DFT results

| formula | case | method | remark | reaction energy (from the separated reactants to the adsorbed products) [eV] |
|---|---|---|---|---|
| non-crystalline HfO₂ with 6.7 surface OH groups per square nanometer | reaction O-H* + HfCl4 → O-HfCl3* + HCl at a full inhibitor layer of imidazole (bound by imidazole + OH* → C3H3N2* + H2O; 3.3 per nm²), surface cell area 1.19 nm² | ωB97M-V//r²SCAN+rVV10 | not checked against measurements; one patch of a glass that a learned potential made | -1.30 |
| bare TiN(100) | reaction SiMe2(nOct)(NMe2) → C12H28NSi* + H* (by C-H scission, with the H going to the surface's N; SiMe2(nOct)(NMe2) = (dimethylamino)dimethyl(octyl)silane), 1.78 nm² cell | r²SCAN+rVV10 | not checked against measurements | -0.81 |
| non-crystalline SiO₂ with 4.1 surface OH groups per square nanometer | reaction O-H* + Ru(EtCp)2 → O-Ru(EtCp)* + EtCpH (Ru(EtCp)2 = bis(ethylcyclopentadienyl)ruthenium) at a full inhibitor layer of octylphosphonic acid (bound by OctPO3H2 + OH* → PC8H18O3* + H2O; 4.1 per nm²), less one molecule per cell,, surface cell area 1.45 nm² | ωB97M-V//r²SCAN+rVV10 | not checked against measurements; one patch of a glass that a learned potential made; the reference layer relaxed to a lower form; the slab has a lower form | 1.32 |